Within r2SCAN+rVV10, Cl2 adsorbed on bare rutile TiO2(110) (coverage 0.87 per nm², intact) is found to have a shortest Cl(adsorbate)-Ti(surface) bond length of 2.97 Å and a largest change in d(Cl–Cl) from the free to the adsorbed molecule of 0.000 Å. Cl$_{C}$-H$_{i}$ in 4H-CSi [P6$_{3}$mc, #186] (4H polytype, charge -1, spin 1/2, on the hexagonal site of C, about C1 symmetry, nucleus: Si with 4 C at 1.88 to 1.89 Å, 2.65 Å from the atom with the most spin) was studied in PBEsol on HSE06 geometries (remark: the isotropic part lacks core polarization), where its isotropic ²⁹Si hyperfine parameter A$_{iso}$ equals -32.8 MHz and its axial spin-dipolar term b of the ²⁹Si A-tensor (A∥ = a$_{iso}$ + 2b) equals -1.26 MHz. Within DFT-HSE06, arsenic substituting for a threefold-coordinated silicon atom bonded to three nitrogen atoms close to the interface of SiO$_{2}$ on Si$_{3}$N$_{4}$ (at a depth of 2.0 Å in amorphous Si$_{3}$N$_{4}$ from interface 1) (remark: one site in one model; shallow levels aren't counted; the defect moves or rebonds away from this site) is found to have an equilibrium trap charge state with E$_{F}$ at E$_{v}$ of a-Si$_{3}$N$_{4}$ of 0.00 e and an equilibrium charge state at E$_{F}$ = E$_{C}$ in a-Si$_{3}$N$_{4}$ of -2 e. Within r2SCAN+rVV10, the P21/c monoclinic phase of Hf$_{0.5}$Zr$_{0.5}$O$_{2}$ with Ti dopants occupying 6.25% of cation sites (+2% biaxial strain relative to the polar phase's (111) plane, lowest-energy orientation for this phase, one Hf$_{15}$Zr$_{15}$Ti$_{2}$O$_{64}$ SQS cell) is found to have a Ti effective coordination number of 6.1, a mean bond length of titanium atoms of 2.025 Å, a Hf effective coordination number of 6.7, a mean bond length of hafnium atoms of 2.125 Å, a Zr effective coordination number of 6.7 and a mean bond length of zirconium atoms of 2.136 Å. Within r2SCAN+rVV10, polar orthorhombic (Pca21) ZrO$_{2}$ with N on 3.12% of the anion sites and compensating vacancies on 1.56% of the O sites (no applied stress, Zr$_{32}$O$_{61}$N$_{2}$ model cell, single-domain crystal, axis convention: 1 the longest axis, 3 parallel to P on the fluorite-referenced branch) (remark: not checked against measurements) is found to have a stiffness coefficient C11 of 376 GPa, a stiffness coefficient C22 of 386 GPa, a stiffness coefficient C33 of 388 GPa, a stiffness coefficient C23 of 131 GPa, a stiffness coefficient C13 of 115 GPa and a stiffness coefficient C12 of 149 GPa. *Ti(NH$_{2}$)Br$_{3}$ → *Ti(NH$_{2}$)Br$_{2}$ + *Br on the N/Ti-terminated TiN(100) facet was studied in rev-vdW-DF2 (remark: this method missed its lab check), where its intrinsic activation energy of the surface step, from the adsorbed reactant equals 0.92 eV. Within ωB97M-V//ωB97X-D3(BJ), gaseous CCl2CCl (remark: not checked against measurements) is found to have an AEA of 2.64 eV. the aqueous oxidation of the Si-Si bond of SiH(SiH3)F-SiH3 (a cluster model of silicon) by peracetic acid (3 further explicit waters, etchant at 1 mol/L, multistep oxidation) was studied in B3LYP-D4/C-PCM (remark: this method missed its lab check), where its rise in G at 25 °C evaluated between the same two points as the ωB97M-V barrier equals 61.8 kJ mol⁻¹. O$_{N}$-O$_{N}$ in AlN (net charge 0 e) was studied in DFT-r2SCAN (remark: such values missed their lab check, which had only other elements), where its initial-state Al 2p core-level binding energy shift relative to the pristine crystal for an atom 3.0 Å from the defect center (higher value of 2 inequivalent site types at that distance) equals 0.32 eV and its initial-state shift in Al 2p core-electron binding energy (ΔCEBE) from its perfect-crystal value, for a single atom 4.0 Å from the defect center equals -0.65 eV. Within rev-vdW-DF2//r2SCAN+rVV10, bis(cyclopentadienyl)dimethylhafnium adsorbed on m-ZrO$_{2}$($\bar{1}$11) hydroxylated with 4.5 bridging OH nm⁻² (in-plane cell area 1.33 nm²) (remark: not checked against measurements; includes a rearrangement of the surface) is found to have an adsorption energy of the intact molecule, negative when bound of -0.90 eV. Within a collision-limit estimate on PBE0-D3(BJ), the gas-phase reaction SnMe3(SiH3) → SnMe3 + SiH3 (remark: not checked against measurements) is found to have a maximum possible log10 k∞ at 200 °C, k∞ in s⁻¹ of -11.9, a maximum possible log10 k∞ at 300 °C, k∞ in s⁻¹ of -6.7 and a maximum possible log10 k∞ at 400 °C, k∞ in s⁻¹ of -3.0. Within ωB97M-V/SMD//B3LYP-D4 with no outer waters, aqueous [Co(C3H4N2)(H2O)5]³⁺ (octahedral, quintet, ligand bound by 1 ring N, protonated at ring N; ligand, in any protonation state: imidazole) (remark: a ligand is largely a radical, so the oxidation state is only formal; a species may have a lower form) is found to have a HOMO energy of -10.788 eV, a LUMO level (possibly a diffuse orbital) of -3.557 eV, a continuum solvation free energy ΔG$_{solv}$ of -1708.2 kJ mol⁻¹ and an electric dipole moment with respect to the center of mass of 6.52 D. MgCuSn [F-43m] was studied in r2SCAN with spin–orbit coupling + Boltzmann transport (remark: the same calculation in r2SCAN missed its lab check), where its phonon contribution to the electrical resistivity at 295 K equals 6.07 micro-ohm cm, its phonon contribution to the electrical resistivity at 373 K equals 7.81 micro-ohm cm and its phonon contribution to the electrical resistivity at 673 K equals 14.4 micro-ohm cm. Within r2SCAN + Boltzmann transport, L12 Al$_{3}$Lu [Pm$\bar{3}$m, #221] (remark: this method missed its lab check) is found to have an electron mean free path λ at 295 K, from the ρλ product and the phonon-limited resistivity of 19.6 nm and a λ$_{e}$ (current-weighted, T = 295 K) of 21.0 nm. Within B2GP-PLYP-D3(BJ)//ωB97X-D3(BJ), the gas-phase dissociative electron attachment e⁻ + InMe2(NHMe) → InMe2 + NHMe⁻ (remark: not checked against measurements) is found to have a thermochemical reaction threshold ΔE(0 K) of 2.58 eV. The reaction Mg-O + H2O → Mg-OH + H-O of one molecule with one Mg-O bond in amorphous-phase MgAl$_{2}$O$_{4}$ (at one 2.08 Å bond picked as typical, with the attacked Mg bonded to 5 O, and the leaving O to 1 Al and 3 Mg at angles of 89°, 109° and 128° to the bond, with the molecule beside it, before it reacts) was studied in r2SCAN+rVV10 (remark: a learned potential made the glass; other bonds change too), where its d(Mg–O) between the attacked and leaving atoms equals 2.11 Å, its Mg–O distance (attacked atom to the molecule's O) equals 3.46 Å, its d(O_molecule–H_transferred) equals 0.98 Å and its d(O_leaving–H_transferred) equals 1.76 Å. the reaction MoCl(OH)(g) + e⁻ → MoCl⁻(g) + OH(g) was studied in CCSD(T)//ωB97X-D3(BJ) (remark: not checked against measurements; a ground state's spin is unsure), where its thermochemical reaction threshold ΔE(0 K) equals 2.86 eV. Within r2SCAN on r2SCAN+rVV10 geometries, a surface Ir atom (bonded to 9 Ir, and to N of the adsorbate; 0.2 Å above the adsorbate-free surface's top heavy atom; one of 2 alike) beside intact adsorbed Ta(NMe2)5 on bare Ir(111) (coverage 0.98 per nm²) (remark: partly dissociated, with a bond stretched by over 18%) is found to have a Bader charge on Ir in the ground state of 0.10 e and a net Bader charge of the core-ionized iridium atom, core-hole charge included of -0.06 e. The reaction O-SiMe3* + OH → O-SiMe2(OH)* + Me (ligand's substitution by a radical; following O-H* + SiMe3(NMe2) → O-SiMe3* + HNMe2; the grafted Si is bonded to one O of the surface) on α-cristobalite SiO2(101) with 4.9 single silanols per nm² (1.63 nm² cell) was studied in transition-state theory on RPBE//r2SCAN+rVV10 (remark: not checked against measurements; a barrierless path may exist; other bonds change too), where its log10(rate/s⁻¹) per free site from the gas at 1 Torr, 100 °C equals -2.4, its log10(rate/s⁻¹) per free site from the gas at 1 Torr, 200 °C equals -1.3, its log10(rate/s⁻¹) per free site from the gas at 1 Torr, 300 °C equals -0.6 and its log10(rate/s⁻¹) per free site from the gas at 1 Torr, 400 °C equals -0.1. the wet-etch step in which aqueous F⁻ breaks the Si-N bond of the SiCN cluster model Si(NH$_{2}$)$_{3}$-N(CH$_{3}$)SiH$_{3}$ (3 extra explicit H2O, [etchant] = 1 M, associative pathway) was studied in r2SCAN-D4/SMD//B3LYP-D4 (remark: this method missed its lab check), where its ΔG of the product complex vs. separated reactants (25 °C) equals -4.5 kJ mol⁻¹. Within LAK + Boltzmann transport with a constant mean free path, Al2Y [Fd-3m] (r2SCAN structure) (remark: the same calculation in r2SCAN missed its lab check) is found to have an apparent carrier concentration from the magnitude of the mean Hall coefficient at 295 K of 2.06 ×10²² cm⁻³ and a Hall mobility at 295 K divided by the mean free path in nm of 1.67 cm² V⁻¹ s⁻¹. Within r2SCAN (VASP), Os solute atom at an Al lattice site, coherent TB on (111), in Al [Fm$\bar{3}$m, #225] is found to have a net atomic charge of Os from Bader analysis, site nearest the fault plane of -4.7 e, a minimum Os–Al separation for the site nearest the fault plane of 2.740 Å, an off-center displacement of Os at the site closest to the fault plane of 0.00 Å, a QTAIM charge of Os at a site remote from the fault of -4.9 e, a smallest osmium–aluminum separation well away from the fault of 2.737 Å and an Os off-site displacement (far from the fault plane) of 0.00 Å. CH$_{3}$CH(CH$_{3}$)CH$_{3}$_ad → CH$_{3}$CH(CH$_{2}$)CH$_{3}$_ad + H_ad on Al-terminated γ-TiAl (110) was studied in harmonic transition-state theory on r2SCAN+rVV10//rev-vdW-DF2 (remark: the same calculation in rev-vdW-DF2 missed its lab check on barriers; the slab's lower magnetic state isn't used), where its log10 of the rate constant of the forward reaction in s⁻¹ at 200 °C equals -3.2, its log10 of the rate constant of the forward reaction in s⁻¹ at 300 °C equals -0.6, its log10 of the rate constant of the forward reaction in s⁻¹ at 400 °C equals 1.3 and its log10 γ at 300 °C, γ = reaction probability per gas-surface collision equals -13.1. an unsaturated bond on a C atom bonded to three Si atoms, close to the interface of SiO$_{2}$ on 4H-SiC(11$\bar{2}$0) (0.8 Å into the 4H-SiC from interface 1, total charge 0, reaction: C• + H2 → C-H + H) was studied in r2SCAN + transition-state theory with a kT/h prefactor (remark: one path at one site in one model; the same calculation in HSE06 missed its lab check), where its common logarithm of the forward rate coefficient in s⁻¹, with zero-point correction, at 125 °C equals 10.0, its common logarithm of the forward rate coefficient in s⁻¹, with zero-point correction, at 400 °C equals 11.4, its common logarithm of the zero-point-corrected back-reaction rate in s⁻¹ at 125 °C equals 9.2 and its common logarithm of the zero-point-corrected back-reaction rate in s⁻¹ at 400 °C equals 10.9. Within a collision-limit estimate on ωB97M-V//PBE0-D3(BJ), the gas-phase reaction WO(NEt2)4 → WO(NEt2)3 + NEt2 (remark: not checked against measurements) is found to have a maximum possible log10 k∞ at 200 °C, k∞ in s⁻¹ of -1.8, a maximum possible log10 k∞ at 300 °C, k∞ in s⁻¹ of 2.4 and a maximum possible log10 k∞ at 400 °C, k∞ in s⁻¹ of 5.4. Within ωB97X-D3(BJ), gaseous Bi(OH)3⁺ (doublet, cation of: trihydroxobismuth) is found to have a shortest centre–ligand Bi–O bond distance of 1.977 Å, a max. central atom-ligand distance d(Bi-O) of 2.149 Å, a smallest O–Bi–O bond angle of 61 deg and a largest ∠O–Bi–O of 100 deg. the reaction [Pb(H$_{2}$O)$_{6}$]²⁺ + NH$_{2}$OH ⇌ [Pb(NH$_{2}$OH)(H$_{2}$O)$_{5}$]²⁺ + H$_{2}$O in aqueous solution (ligand, in any protonation state: hydroxylamine) was studied in PBE0-D3(BJ)/SMD//B3LYP-D4 with 12 explicit outer waters (remark: the same calculation in ωB97M-V/SMD missed its lab check; the method's mean absolute error on like measurements is 2.2 log units), where its log₁₀ K$_{bind}$ (25 °C) equals 3.1. Within DFT-PBEsol, an unsupported Ø 0.85 nm nanowire with [0001] axial orientation, made of Co [P6$_{3}$/mmc, #194] (periodic cell containing 22 atoms) (remark: a lower magnetic state may have been missed) is found to have a Fermi-level DOS per atom of 1.25 states/(eV atom). gaseous Rh(SiH3)(CO)4 (name: tetracarbonyl(silyl)rhodium) was studied in ωB97M-V//ωB97X-D3(BJ), where its C(2p) character of the attached electron's orbital at the anion's equilibrium geometry equals 39 %, its O(2p) character of the attached electron's orbital at the anion's equilibrium geometry equals 21 %, its Rh(4d) character of the attached electron's orbital at the anion's equilibrium geometry equals 13 %, its Si(3p) character of the attached electron's orbital at the anion's equilibrium geometry equals 12 %, its C(2s) character of the attached electron's orbital at the anion's equilibrium geometry equals 7 % and its contribution from outside the free atoms' occupied shells to the extra electron's orbital in the optimised anion equals 4 %. Intact adsorbed thiophene on bare Ru(0001) surface (surface coverage 0.99 nm⁻²) was studied in r2SCAN on r2SCAN+rVV10 geometries (remark: at best metastable, as a reacted form is lower), where its WF after adsorption equals 4.16 eV. Within PBE0-D3(BJ), gaseous Mo(MeCp)(CO)2(NO) is found to have a shortest Mo–C bond distance between the central atom and a ligand of 1.977 Å, a r$_{max}$(Mo–C), central atom to ligand of 2.391 Å, a R(Mo-N), central atom-ligand of 1.800 Å, an intrinsic atomic orbital (IAO) charge of the central Mo atom of 0.60 e and a QTAIM charge on the central Mo of 1.43 e. Within r2SCAN-D4//ωB97X-D3(BJ), the dissociative attachment process e + SiH(NiPr$_{2}$) → H + Si(NiPr$_{2}$)⁻ in the gas phase (remark: not checked against measurements; a ground state's spin is unsure) is found to have a thermochemical reaction threshold ΔE(0 K) of 2.78 eV.